Simulation summary

* AsTe3 [Ia-3d], (310) surface: r2SCAN+rVV10 work function φ 4.79 eV
* dirhodium trioxide [Immm], (031) surface: r2SCAN surface energy γ 1.19 J/m^2
* Zr2VBi [I4/mcm]: r2SCAN total magnetic moment per atom 0.00 Bohr magnetons per atom
* Ge3MoN3 [P-1]: PET-MAD, harmonic, on a structure that the potential relaxed and DFT didn't lowest zone-center optical phonon frequency (MLIP, imaginary shown as negative) 21 1/cm, maximum phonon frequency at Γ from a machine-learned interatomic potential (no NAC) 895 1/cm, phonon ω_min over cell-doubling q (ML potential, < 0 if imaginary) 12 1/cm, imaginary soft-mode frequency from an ML potential (most negative value, 0 if none) 0 1/cm, maximum phonon frequency (machine-learning potential) 895 1/cm, mean phonon frequency ⟨ω⟩ (MLIP) 376 1/cm